triclinic V2WO7 (P-1, No. 2); r2SCAN+U+rVV10; D_calc: 5.40 g cm⁻³; energy above the convex hull of competing phases: 90 meV/atom; vs measured: V2WO7 (monoclinic, C2): density 5.41 g/cm³ (directly measured, not X-ray)